Calculated properties

We ran r2SCAN on a neutral Ga-on-Ni antisite (site 3 of 4) in Ni9ZnGa2 (space group P4/mmm) (48-atom cell, from the pure elements) and found that its formation enthalpy is -0.32 eV.